Computed values

WC predicts that BaLaZrTiN5 (I4/mmm) has a density of states N(E) averaged over approximately E_F ± 0.4 eV of 0.536 states/eV per atom.

DFT-HSE06 predicts that a neutral N vacancy (next to 3 Al and 1 In) in In2Al3N5 (C2) (30-atom cell) has a calculated widest DOS gap near the Fermi level E_F of 2.852 eV and a calculated occupied-unoccupied gap of 0.000 eV.

PBEsol+DMFT gives a neutral vacancy on the Zn sublattice (V_Zn) in CrZnPO5 (P-1, No. 2) (32 atoms per supercell) a largest long-lived d-shell local moment in the paramagnetic state of 2.915 μB and a largest instantaneous d-shell moment m_inst of 3.066 μB.

DFT-r2SCAN gives a neutral vacancy on the Te sublattice (V_Te) (site 2 of 5) in ZnCd5STe5 (Pmm2, No. 25) (24 atoms per supercell) a calculated widest DOS gap near the Fermi level E_F of 1.026 eV and a calculated occupied-unoccupied gap of 1.026 eV.

BLYP gives CuAu3Mg4 (R-3m, No. 166) a density of states N(E) averaged over approximately E_F ± 0.2 eV of 0.280 states/eV per atom.

DFT-HSE06 predicts that the (10-10) surface of Ti3Ni3Ge2Si (P-62m) (21.3 Å film) has a calculated E_g of 0.00 eV.

HSE06+D3(BJ) predicts that a two-dimensional (2D) nanosheet of PtSn2VS8 (Cm, No. 8) (2L) has a calculated E_g of 0.72 eV.

DFT-PBEsol gives a neutral Hf-on-Zr antisite (Hf_Zr) (site 1 of 4) in ordered Hf0.375Zr0.5Ti0.125N (Cm, No. 8) (48-atom simulation cell, with respect to the elemental phases) an energy of formation of 0.08 eV.

DFT-HSE06 gives a (11-20)-oriented surface of InCuO3 (R3m, No. 160) (t_film = 6.8 Å) (remark: doubtful: it includes the strain energy of another functional's geometry) a surface energy per unit area of 0.87 J/m^2.

r²SCAN+D3(BJ)-ATM+SOC predicts that a (0 1 0)-oriented surface of Ba3NF3 (P21/m, No. 11) (t_film = 10.0 Å) (remark: doubtful: it includes the strain energy of another functional's geometry) has a surface energy per unit area of 0.65 J/m^2.

DFT-r2SCAN gives neutral interstitial H (H_i) in SnGe7Si4 (Pm, No. 6) (24 atoms per supercell) a maximum host-atom displacement of 0.619 angstrom.

DFT-r2SCAN gives a (1 0 1)-oriented surface of Bi4Ni (P4/nbm, No. 125) (t_film = 9.0 Å) a vacuum work function of 4.04 eV.

DFT-r2SCAN predicts that a thin (001)-oriented layer of Pt2Fe3 (≈9-Å-thick layer, film plane {100} in the underlying cubic frame, outermost Fe exchanged for Co) has a magnetic moment of 1.59 Bohr magnetons per atom.

DFT (LDA) gives a two-dimensional (2D) nanosheet of ScLiI4 (C2/m, No. 12) (4L) a VBM depth below vacuum of 6.31 eV.

DFT-HSE06 gives a (1 0 0)-oriented surface of Al3Ag (P4/nmm, No. 129) (t_film = 10.1 Å) (remark: doubtful: it includes the strain energy of another functional's geometry) a surface energy per unit area of 1.00 J/m^2.

MS-PBEl predicts that a (001) film of FeCo6Ni2 (about 10 Å thick (on the ordered crystal's own axes), with Pt for the outermost Co) has a vacuum work function of 5.06 eV.

DFT (LDA) predicts that Al6Au3Co (P3m1, No. 156) (remark: doubtful: it includes the strain energy of another functional's geometry) has a formation energy of -0.47 eV/atom.

DFT-r2SCAN gives a (10-10)-oriented surface of Cu2Ti (P6/mmm, No. 191) (t_film = 3.6 Å) a density of states N(E) averaged over approximately E_F ± 0.2 eV of 1.340 states/eV per atom.

v2-sregTM predicts that a Na dopant on a Li site (Na_Li) (site 2 of 2) in YLaLi2Te4 (P2/m, No. 10) (1-in-8 replacement) has a calculated widest DOS gap near the Fermi level E_F of 1.285 eV and a calculated occupied-unoccupied gap of 1.285 eV.

BEEF-vdW gives AlPtWNb5 (Pmm2, No. 25) a density of states N(E) averaged over approximately E_F ± 0.4 eV of 1.177 states/eV per atom and a W6PtAl–Nb6PtAl mixing energy (Pm-3 endmembers as reference) of 15.71 meV atom⁻¹.

HISS gives Ag8InTe6 (P1, No. 1) (dopant pair: middle) a density of states N(E) averaged over approximately E_F ± 0.4 eV of 0.244 states/eV per atom.

AM05 predicts that a neutral vacancy on the C sublattice (V_C) (site 4 of 5) in Ta4Zr2C5Si (Pm, No. 6) (24 atoms per supercell) has a density of states N(E) averaged over approximately E_F ± 0.4 eV of 0.348 states/eV per atom.

rev-vdW-DF2 gives a Rh dopant on a Pt site (Rh_Pt) in PtSnZr2S8 (P-3m1, No. 164) (1-in-4 replacement) an energy of substitution of 0.36 eV.

DFT-r2SCAN gives a neutral vacancy on the Zr sublattice (V_Zr) in Pt2CoZr (P4/mmm, No. 123) (32 atoms per supercell) an average displacement of first-nearest-neighbor atoms away from the defect site of -0.058 angstrom and a maximum host-atom displacement of 0.076 angstrom.